Task: estimate the r²SCANh result for jeppeite (K2Ti6O13) (space group C2/m).
Answer: calculated electronic band gap 4.2 eV
When it is measured, the band gap is 3.5 eV (powder).

Q: What does hybrid DFT (HSE06) give for Rb3LaSb2O6 (space group P-3m1)?
A: The calculated electronic band gap is 4.0 eV.